rhombohedral Ir$_{4}$Ge$_{3}$Sb$_{6}$Se$_{3}$ in #148 was studied in r2SCAN+rVV10, where its ρ equals 8.91 g/cm^3, its energy relative to the most stable decomposition products equals 54 meV per atom and its cohesive energy equals 4.61 eV/atom. Within DD-r2SCANH with spin-orbit coupling, monoclinic GaP$_{6}$N$_{11}$ in #8 is found to have a computed VBM–CBM gap of 3.91 eV. Within r2SCAN, cubic ThHf$_{5}$N$_{8}$ in #212 is found to have a heat of formation of -1.77 eV/atom. orthorhombic Ba$_{16}$LaCu$_{7}$TaTe$_{7}$O$_{48}$ in #65 was studied in r2SCAN+U (remark: the magnetic order is undecided), where its site magnetic moment (max.) equals 0.73 μ_B, its J$_{s}$ equals 0.01 T and its magnetic energy difference ΔE = E$_{other}$ − E$_{FM}$ (lowest-energy other order) equals -14 meV per magnetic atom. Within r2SCAN+rVV10, tetragonal La$_{2}$SnO in #129 is found to have a B$_{0}$ of 71 GPa. Within r2SCAN, trigonal Fe$_{5}$Si in #164 is found to have a B$_{0}$ of 175 GPa. monoclinic BaY$_{2}$F$_{8}$ (BYF) in #12 was studied in r2SCAN+rVV10, where its V/N equals 13.8 A^3/atom. tetragonal TiCoGa$_{5}$ in #123 was studied in BEEF-vdW, where its total magnetic moment per atom equals 0.00 μB per atom.